Computed values

LaMg$_3$Ni (P2$_1$/m) by DFT-r2SCAN -> average QTAIM charge of La 1.05 e, average QTAIM charge of Mg 0.63 e, average QTAIM charge of Ni -2.94 e
Cs2Se5 (P212121) by r2SCAN+rVV10 -> average QTAIM charge of Cs 0.79 e, average QTAIM charge of Se -0.32 e
Y$_8$As$_3$PTe$_4$ (R$\bar{3}$m) by r2SCAN+rVV10 -> average QTAIM charge of Y 1.74 e, average QTAIM charge of As -2.01 e, average QTAIM charge of P -2.12 e, average QTAIM charge of Te -1.44 e
Nb$_5$Al$_2$C$_3$ (R$\bar{3}$m) by DFT-r2SCAN -> average QTAIM charge of Nb 1.20 e, average QTAIM charge of Al -0.25 e, average QTAIM charge of C -1.83 e
CaBeSi$_2$O$_6$ (C2/c) by DFT-r2SCAN -> average QTAIM charge of Ca 1.63 e, average QTAIM charge of Be 1.77 e, average QTAIM charge of Si 3.34 e, average QTAIM charge of O -1.68 e
C$_{13}$H$_6$F$_5$NO$_2$ (P$\bar{1}$) by r2SCAN+rVV10 -> average QTAIM charge of C 0.43 e, average QTAIM charge of H 0.26 e, average QTAIM charge of O -1.21 e, average QTAIM charge of N -1.33 e, average QTAIM charge of F -0.67 e
LiTl$_2$SrI$_5$ (Cmc2$_1$) by r2SCAN+rVV10 -> average QTAIM charge of Li 0.89 e, average QTAIM charge of Tl 0.63 e, average QTAIM charge of Sr 1.53 e, average QTAIM charge of I -0.74 e
Ba$_5$TeS$_4$ (C2/m) by r2SCAN+rVV10 -> average QTAIM charge of Ba 1.45 e, average QTAIM charge of Te -1.37 e, average QTAIM charge of S -1.47 e